DFT results

Calculations on the band of the Si-O stretch of OH bonded to Ga and Si (one mode per cell) at the reacting site after the step O-H* + GaMe3 → O-GaMe2* + CH4 on low-cristobalite SiO2(101) (single-silanol coverage: 4.9 nm⁻²) (simulation cell of 1.6 nm²) with DFT-PBEsol (remark: not checked against measurements; the product may have lower forms; rough, from few k-points) yield an infrared intensity (per cell, summed over both in-plane directions) of 200 km/mol.
Calculations on the band of the symmetric N-H stretch of NH2 bonded to Si (one mode per cell) at the reacting site after the step N-H* + HfCl4 → N-HfCl3* + HCl on (0001) surface of β-Si3N4 bearing 6.0 NH2 and 6.0 NH per square nanometer (simulation cell of 1.5 nm²) with DFT-PBEsol (remark: not checked against measurements; the product may have lower forms; rough, from few k-points) yield an infrared intensity (per cell, summed over both in-plane directions) of 5.4 km/mol.
With r2SCAN+rVV10, we obtain for the band of the twist of SiH2 bonded to Cl and Ge (one mode per cell) at the reacting site after the step SiH2Cl2(g) → SiH2Cl* + Cl* (at two bonded surface atoms (bare Ge and bare Ge)) on Si(110) slab with H atoms on the remaining surface sites (simulation cell of 1.3 nm²) (remark: not checked against measurements; the product may have lower forms) an infrared intensity (per cell, field normal to the surface) of 0.5 km/mol.